Relaxed structures from a DFT study of interstitial O near the interface of amorphous HfO2 on amorphous In3GaZn2O8

They can include metastable forms and reference structures, such as a clean host or a free molecule. Learned potentials proposed many of the starting structures, and made any amorphous part.

A periodic cell (Ga20Hf80In60O321Zn40, charge -1, net moment 1 μB), relaxed in HSE06:
521
Lattice="11 11 0 -11 11 0 0 0 26.6804" pbc="T T T"
O 5.228 14.354 0.03
O -5.751 14.414 0.086
O 4.109 5.921 0.258
In -9.293 9.303 0.285
In 1.666 9.284 0.321
O 4.307 16.858 0.346
O -6.09 11.041 0.548
O 5.032 11.005 0.527
Ga 0.829 4.284 0.59
O -7.524 8.344 0.726
O 3.462 8.374 0.721
Ga 0.828 15.109 0.746
In -1.371 1.947 0.946
O -0.699 5.484 0.915
O -0.508 16.424 0.929
In -1.353 12.837 0.966
Zn -6.109 12.842 1.144
Zn 4.991 12.814 1.145
O 0.431 18.814 1.117
O 0.204 7.881 1.187
O -3.983 5.481 1.388
O -3.571 9.698 1.415
O -3.969 16.417 1.432
Zn 6.932 7.503 1.481
O 7.42 9.714 1.481
Zn -4.112 7.569 1.595
O -2.116 18.412 1.603
In -1.393 9.389 1.833
In -1.39 20.459 1.8
O 0.525 2.771 1.878
O 1.866 5.163 1.933
O 0.688 10.271 1.919
O 0.569 13.633 1.92
O 0.681 21.264 1.911
In -6.279 9.591 2.026
In 4.804 9.578 2.024
In 1.863 11.985 1.996
Zn 5.762 15.152 1.99
O 1.926 16.092 1.965
In 3.589 6.605 2.121
Zn -5.216 15.116 2.083
In 3.637 17.579 2.132
Zn -3.82 11.452 2.211
Zn 7.216 11.48 2.285
In -9.324 12.07 2.28
In -2.206 5.306 2.412
Ga 0.631 6.511 2.414
O -2.301 7.515 2.37
In -2.128 16.296 2.378
Ga 0.71 17.476 2.397
O -1.794 11.423 2.478
O 9.243 11.475 2.458
O -7.553 13.182 2.492
O 3.516 13.168 2.479
O -4.638 13.275 2.497
O 6.397 13.312 2.475
O 5.341 7.673 2.746
O -1.921 3.245 2.784
O -5.704 7.72 2.828
O -1.87 14.232 2.788
O 3.083 10.448 2.987
O -7.972 10.477 3.026
Zn 2.977 3.909 3.246
O 2.028 7.437 3.234
O 4.593 5.068 3.308
Zn 3.036 14.873 3.285
O 4.635 16.046 3.333
O 2.084 18.378 3.28
O -5.262 10.742 3.54
O 5.746 10.757 3.562
O -0.485 5.835 3.695
O -0.521 17.003 3.666
In 1.475 20.248 3.73
In 1.481 9.318 3.758
Zn -6.785 11.916 3.871
Zn 4.194 11.894 3.895
Zn -3.351 13.475 3.94
O -0.77 20.164 3.905
In -0.065 3.58 3.973
O -0.7 9.197 3.975
Zn 7.63 13.519 3.957
In -0.018 14.391 4.011
O 0.642 1.362 4.254
O -3.15 5.616 4.319
O 0.64 12.316 4.317
O -3.104 16.667 4.266
In -1.899 7.463 4.545
In -1.115 11.194 4.524
In 9.896 11.211 4.504
In 5.754 6.558 4.612
In -5.271 6.522 4.668
In -1.797 18.434 4.662
O 1.841 4.011 4.771
O 7.235 8.125 4.815
O 1.838 15.022 4.756
O -3.059 11.706 4.941
O 7.957 11.705 4.928
O -3.854 8.074 5.021
In -4.437 9.952 5.325
In 6.603 9.954 5.321
O -7.564 12.362 5.526
O 3.791 6.918 5.631
O 3.437 12.331 5.554
O -1.222 3.669 5.677
O -3.954 14.123 5.692
O 7.032 14.09 5.721
O -1.205 14.704 5.658
O 3.786 17.879 5.685
O -9.197 9.256 5.767
O 1.823 9.328 5.799
Ga -2.942 4.647 5.9
Ga -2.919 15.672 5.86
In 2.578 5.28 6.231
In -9.506 12.206 6.239
O -6.327 9.729 6.327
O 4.715 9.713 6.333
In 1.492 12.096 6.273
In 2.569 16.247 6.257
O -4.715 16.54 6.339
O -4.758 5.471 6.389
O -1.166 7.874 6.478
Ga -7.68 8.45 6.521
Ga 3.33 8.466 6.523
O -0.404 11.042 6.531
O 10.648 11.076 6.494
O -1.146 18.935 6.554
Zn 0.212 9.151 6.927
Ga -6.795 11.419 6.925
Ga 4.227 11.397 6.948
In -3.409 12.44 6.946
In 7.602 12.425 6.949
Zn -5.513 14.61 6.873
Zn 5.465 14.581 6.911
Zn 0.268 20.19 6.963
O -3.612 10.381 7.208
O 7.432 10.358 7.2
O -5.47 12.581 7.397
O 5.545 12.558 7.423
O 3.816 4.274 7.496
O -2.246 5.278 7.511
O 0.997 5.514 7.493
O 3.779 15.224 7.536
O -2.219 16.308 7.472
O 0.984 16.507 7.507
In -0.453 3.978 7.677
In -0.451 14.961 7.681
O 0.827 2.27 7.927
Ga -1.89 7.033 7.899
O -8.318 11.306 7.917
O 2.702 11.277 7.941
O 0.819 13.235 7.933
Ga -1.868 18.04 7.946
O -1.945 2.292 8.082
O -1.953 13.309 8.075
Zn -4.662 6.044 8.184
Zn -4.647 17.061 8.163
O 2.832 8.084 8.259
O 2.818 19.097 8.266
In -0.732 11.57 8.571
In 10.292 11.579 8.562
O -3.489 7.55 8.734
O 7.521 7.557 8.744
O 0.429 9.738 8.831
O -4.679 15.088 8.802
O 6.301 15.061 8.846
O 0.452 20.761 8.851
Zn 1.455 6.722 8.979
Zn 1.459 17.719 8.99
In -4 9.645 9.078
In 7.018 9.666 9.09
O -0.633 7.013 9.262
O -0.61 18.014 9.295
Zn -5.595 12.315 9.409
Zn 5.415 12.318 9.436
Zn -8.88 12.921 9.357
Zn 2.117 12.906 9.36
In 4.297 4.462 9.54
In -8.402 9.781 9.518
In 2.566 9.758 9.526
O -6.014 10.386 9.579
O 5.005 10.383 9.576
In 4.283 15.449 9.573
O -2 10.039 9.734
O 9.026 10.031 9.738
O 7.28 12.232 9.741
O -3.734 12.268 9.74
In -2.994 3.345 9.751
O -0.977 4.217 9.795
O -5.75 6.408 9.841
O 5.265 6.409 9.832
In -3 14.357 9.756
O -0.982 15.225 9.801
O 3.965 13.434 9.903
O -7.026 13.453 9.886
O 2.652 5.649 10.243
Ga -0.537 8.786 10.235
O 2.641 16.65 10.264
Ga -0.514 19.794 10.258
O -0.579 1.186 10.518
O -0.603 12.186 10.523
O 1.295 8.031 10.681
O -8.69 11.432 10.741
O 2.288 11.42 10.748
O 1.307 19.036 10.707
Ga -1.218 5.892 10.759
Ga -1.213 16.893 10.786
In -4.008 7.043 10.979
In 6.997 7.046 10.984
In 3.778 7.164 11.133
In 3.765 18.174 11.137
O 1.64 2.947 11.177
O -3.004 5.256 11.164
O -4.381 9.059 11.152
O 6.629 9.059 11.16
O 1.633 13.948 11.195
O -3.005 16.257 11.173
O -1.857 7.649 11.318
In -2.508 11.574 11.252
In 8.523 11.568 11.254
O -1.85 18.65 11.333
O 3.552 9.127 11.536
Ga -5.856 10.119 11.544
Ga 5.143 10.113 11.533
In -0.397 3.017 11.583
O -7.448 9.135 11.558
In -0.405 14.015 11.586
O -2.491 2.692 11.768
Zn -10.247 11.37 11.845
Zn 0.728 11.37 11.846
O -2.498 13.698 11.778
In -7.443 12.909 11.919
In 3.542 12.9 11.927
O 4.04 4.055 12.108
In 2.026 4.767 12.09
O -0.133 5.226 12.149
O -0.22 9.671 12.069
O 4.034 15.057 12.107
In 2.019 15.768 12.116
O -0.21 20.677 12.088
O -5.586 11.871 12.227
O 5.405 11.865 12.226
O -0.136 16.221 12.174
O -5.601 6.738 12.549
O 5.404 6.735 12.552
In 1.314 8.315 12.756
In 1.317 19.316 12.785
Zn -2.961 4.2 12.9
Zn -2.96 15.203 12.917
O -2.949 10.687 13.029
O 8.055 10.687 13.027
O 2.586 6.58 13.14
In -1.884 8.783 13.077
In -1.885 19.786 13.088
O -0.177 1.5 13.153
O -0.175 12.504 13.166
O 2.587 17.584 13.174
Ga 4.972 5.08 13.275
Ga 4.969 16.084 13.271
O -8.382 11.994 13.555
O 2.622 12.008 13.576
O -5.792 9.849 13.675
O 5.203 9.841 13.673
O -0.301 7.48 13.843
O -4.612 15.082 13.813
O 6.386 15.082 13.798
O 1.225 3.911 13.925
O -0.303 18.485 13.864
Zn -5.127 8.04 13.977
Zn 5.868 8.035 13.992
O 1.23 14.927 13.964
O -3.267 7.74 14.107
O 7.729 7.741 14.113
Hf -4.634 11.408 14.22
Hf 6.359 11.401 14.209
Hf -0.027 5.567 14.348
Zn -7.619 10.363 14.331
Zn 3.374 10.363 14.328
O -1.801 4.58 14.405
O -1.803 15.593 14.424
Hf -0.028 16.575 14.381
O 2.241 8.769 14.604
Hf 1.197 2.02 14.679
O -8.762 8.76 14.654
Zn -1.201 11.72 14.715
Zn 9.795 11.723 14.696
Hf 1.192 13.022 14.694
O 4.32 5.297 15.007
O 4.318 16.292 15.007
O -5.776 12.92 15.109
O 5.218 12.916 15.102
Hf 3.12 6.999 15.316
Hf 3.139 17.988 15.345
O -10.499 10.942 15.386
O 0.504 10.946 15.402
O -2.916 11.448 15.4
O 8.08 11.448 15.386
Zn -2.697 6.717 15.577
Zn -2.705 17.718 15.582
O -0.549 2.429 15.655
O -6.1 7.967 15.672
O 4.887 7.969 15.686
O -0.554 13.437 15.671
O 1.492 5.876 15.78
Hf -5.182 14.896 15.79
Hf 5.831 14.89 15.775
O 1.488 16.915 15.829
O -0.977 5.944 16.232
O -5.127 10.756 16.187
O 5.872 10.758 16.188
O -8.528 13.36 16.22
O 2.466 13.364 16.241
O -7.866 10.714 16.285
O 3.134 10.702 16.292
O -0.988 16.948 16.262
Hf -1.725 3.86 16.425
O -4.042 5.447 16.381
O -3.511 13.809 16.398
O 7.498 13.809 16.382
Hf -1.74 14.863 16.445
O -4.037 16.447 16.389
Hf -9.612 9.731 16.665
Hf 1.387 9.727 16.691
Hf -6.637 12.202 16.861
Hf 4.348 12.205 16.851
O -3.341 7.925 17.077
O 7.64 7.941 17.074
O 2.426 7.814 17.171
Hf -5.172 8.924 17.199
Hf 5.806 8.935 17.209
Hf -3.2 11.923 17.33
Hf 7.801 11.919 17.311
O -6.361 14.393 17.345
O 4.667 14.389 17.34
O 2.505 18.823 17.268
O -0.206 8.284 17.384
O -0.193 19.287 17.383
O 0.178 4.113 17.582
Hf 0.678 6.418 17.61
O 0.148 15.113 17.607
O -1.515 10.685 17.692
O 9.488 10.686 17.659
Hf 0.656 17.416 17.657
Hf 2.064 3.316 17.897
Hf 2.023 14.311 17.919
O -1.732 2.08 18.227
O -2.337 4.662 18.2
O -2.353 15.657 18.227
Hf -3.894 6.014 18.346
O -5.031 12.28 18.337
O 5.957 12.278 18.322
O -1.739 13.082 18.251
Hf -1.947 19.814 18.345
O -5.678 7.385 18.428
Hf -1.938 8.805 18.358
Hf -3.9 17.023 18.351
O 5.322 7.392 18.457
O -6.49 9.896 18.518
O 4.511 9.902 18.544
O -3.766 10.016 18.512
O 7.239 10.037 18.522
O -9.683 10.657 18.466
O 1.311 10.667 18.488
O 2.239 5.191 18.698
O -7.614 12.878 18.681
O 3.376 12.886 18.686
O 2.195 16.179 18.72
O 0.929 2.126 19.096
O 0.914 13.132 19.133
Hf -0.48 0.565 19.211
Hf -0.489 11.561 19.245
O -5.016 15.811 19.295
O 5.993 15.805 19.317
Hf -0.911 3.668 19.413
Hf -7.37 8.139 19.377
Hf 5.241 14.001 19.448
Hf -0.945 14.675 19.447
O -0.267 5.889 19.481
O -2.625 7.175 19.503
Hf 3.719 8.154 19.51
Hf -5.759 14.017 19.497
O -0.303 16.875 19.515
O -2.63 18.193 19.498
O 1.603 7.736 19.746
O 1.511 18.716 19.737
O -0.941 9.464 20.014
Hf -5.076 10.687 20.025
Hf 5.935 10.743 20.029
O -0.968 20.497 20
Hf -8.462 11.656 20.077
Hf 2.518 11.679 20.109
O 6.83 13.449 20.504
O -4.16 13.486 20.538
Hf 1.574 5.774 20.612
Hf 1.535 16.784 20.643
O -1.123 1.923 20.68
O -2.251 4.487 20.706
O -8.248 9.694 20.727
O -6.446 12.031 20.716
O 4.532 12.05 20.738
O -1.145 12.934 20.706
O -2.272 15.506 20.748
O 3.624 17.578 20.675
O 3.674 6.625 20.842
O 2.76 9.736 20.796
O -5.887 9.019 20.887
O 5.122 9.062 20.902
O 0.504 3.978 20.987
O -10.318 11.178 20.985
O 0.662 11.183 21.014
O 0.496 14.992 21.04
Hf -1.652 6.329 21.121
Hf -1.684 17.351 21.144
Hf 0.765 9.049 21.204
O -6.658 14.718 21.22
O 4.302 14.694 21.16
Hf 0.737 20.074 21.19
O -3.618 10.635 21.348
O 7.342 10.674 21.396
O -8.649 12.908 21.698
O 2.316 12.931 21.734
O 0.158 6.991 21.833
O 0.12 17.993 21.884
Hf 0.38 2.128 22.046
Hf -3.522 3.53 21.981
Hf -3.524 14.534 22.034
O -2.889 7.607 22.087
Hf 0.33 13.149 22.09
O -2.921 18.646 22.085
Hf 4.375 16.49 22.248
O -4.62 5.23 22.343
O -4.616 16.228 22.435
O 2.173 5.453 22.504
Hf 4.35 5.561 22.501
O 2.247 16.624 22.544
Hf -7.048 9.108 22.58
Hf 3.984 9.138 22.622
Hf -2.716 9.525 22.625
Hf 8.278 9.554 22.648
Hf -6.792 13.135 22.648
Hf 4.166 13.159 22.671
O 2.07 8.45 22.81
O -0.701 9.404 22.806
O 2.002 19.547 22.806
O -0.718 20.437 22.799
O -2.254 5.298 23.04
O -6.737 10.998 23.095
O 4.218 11.041 23.134
O -2.154 16.383 23.086
O -2.104 2.597 23.228
O -6.11 7.356 23.247
O 5.13 7.506 23.261
O -4.748 13.317 23.272
O 6.204 13.378 23.257
O -2.059 13.634 23.266
O 0.645 0.683 23.715
O 0.643 11.69 23.737
O -6.837 14.938 23.716
O 4.062 15.046 23.671
O 0.461 3.222 23.779
Hf -3.771 6.62 23.751
Hf 1.472 6.776 23.829
O 0.453 14.26 23.823
Hf -3.754 17.661 23.779
Hf 1.371 17.88 23.838
O -3.711 8.678 24.195
O -2.34 10.895 24.235
O 8.661 10.953 24.242
O 7.42 8.703 24.282
Hf -1.275 4.119 24.429
O -0.291 5.982 24.463
O 3.297 6.237 24.5
Hf -1.256 15.224 24.533
O -7.73 12.794 24.552
O 3.256 12.836 24.599
Hf -0.437 10.257 24.694
Hf -3.401 12.676 24.668
Hf 7.551 12.698 24.653
Hf -0.442 21.292 24.698
O -7.209 9.157 24.799
O 3.763 9.192 24.835
O -0.048 16.924 24.92
O -5.237 5.796 25.008
O -4.831 11.205 25.003
O 6.144 11.215 24.953
O 2.857 17.313 25.018
O 5.815 5.823 25.062
O 0.671 8.559 25.228
Hf -6.873 11.075 25.236
O 0.591 19.515 25.238
Hf 1.233 1.891 25.286
Hf 4.125 11.108 25.279
Hf 1.198 12.924 25.28
O -2.962 3.513 25.444
O -2.582 6.355 25.476
O -2.947 14.504 25.465
O -2.566 17.284 25.495
Hf 3.898 4.362 25.647
Hf -6.472 7.419 25.626
Hf 4.559 7.455 25.638
Hf 3.887 15.39 25.645
O 1.149 6.059 25.935
Hf -3.636 9.852 26.03
Hf 7.352 9.937 26.078
O -0.195 0.671 26.182
O -0.376 3.242 26.152
Zn -3.977 4.938 26.246
Hf -0.785 7.054 26.19
O -1.659 9.079 26.214
O -0.135 11.59 26.194
O -0.395 14.146 26.208
O 2.235 3.469 26.3
O -8.688 11.215 26.306
O 2.173 14.558 26.276
Zn -4.015 15.858 26.281
O -1.657 20.208 26.254
Hf -0.952 18.149 26.368
O -4.883 8.28 26.528
O 6.133 8.316 26.518
O 2.387 11.324 26.523
O -3 11.966 26.619
O 7.963 12.008 26.619
